First-principles data

orthorhombic Zr2CuGeSi3 [No. 63] by r2SCAN meta-GGA → mean atomic volume 16.3 Å³/atom
KLiS [P4/nmm], (001) surface by r2SCAN meta-GGA → IP 2.81 eV
monoclinic Pb2P3O10 [No. 8] by r2SCAN meta-GGA → net magnetization 0.00 μB per atom
Ca4AlTi3Si4O19F [P-1] by r2SCAN meta-GGA → net magnetization 0.00 μB per atom
ZrOsSi [Pnma], (210) surface by r2SCAN meta-GGA → energy of hydrogen adsorption with the regularized-restored SCAN (r²SCAN) functional -0.915 eV
tetragonal BaTi2As2O [No. 123], (001) face, alt. termination by DFT-LDA → surface formation energy 1.12 J/m²
rhombohedral NaZn4As3 [No. 166], (10-14) face by the study of adsorption in HSE06+D4 (starting from r2SCAN's structures) → ΔE_ads(CO) at the HSE06-D4 level -0.30 eV
trigonal ZnGeTeO6 [No. 149] by HSE06 hybrid DFT → calculated band-gap energy 3.97 eV
triclinic La27MgIr17 [No. 1], (01-1) face by r2SCAN meta-GGA → surface formation energy 0.70 J/m²
chalcopyrite LiInSe2 [I-42d] by r2SCAN+rVV10 → density 4.48 g/cm³, energy relative to the most stable decomposition products -57 meV atom⁻¹, energy of cohesion 3.44 eV/atom [experiment: LiInSe2 (orthorhombic, Pna21): density = 4.47 g/cm³]
triclinic BiO(CH4N2)(CH4PO3N2)(CH5PO3N2)2(OH)2 [No. 1], gap: HSE06, wavelength: 589, thickness: 500 by r2SCAN with independent particles and HSE06's gap, at long wavelengths → static refractive index in the independent-particle approximation 1.69, Δn(ω→0) in the IPA 0.221
wurtzite-derived Mg2PN3 by a calculation of effective masses (r2SCAN on HSE06's structure, without spin-orbit coupling) → m*_DOS,e 0.40 m₀, DOS effective mass md* for holes 2.36 m₀, average effective mass of holes 1.27 m₀, minimum interband spacing to the next-higher band over near-edge electron states 0.79 eV, electron effective mass in the lightest direction 0.38 m₀, maximum directional electron effective mass 0.45 m₀
rhombohedral ScZr2N2 [No. 166] by r2SCAN meta-GGA → bulk modulus B0 170 GPa
orthorhombic PrGeBi [No. 63] by r2SCAN+rVV10, quasi-harmonic to first order → r2SCAN-calculated average linear thermal expansivity at T = 300 K 12.1 ppm/°C, r²SCAN mean coefficient of linear thermal expansion (CLTE) between 300 and 1000 K 12.4 ppm/°C, mode-averaged Grüneisen parameter at 300 K calculated with the r²SCAN functional 1.59, thermal pressure coefficient αK_T at 300 K calculated with r²SCAN 2.35 MPa/K
rhombohedral K4ZnP2 [No. 166] by r2SCAN meta-GGA → density 1.97 g/cm³, energy relative to the most stable decomposition products -75 meV atom⁻¹, energy of cohesion 2.19 eV/atom
Sr2NiRh [R3m] by r2SCAN meta-GGA (remark: the magnetic order is undecided) → net magnetization 0.00 μB per atom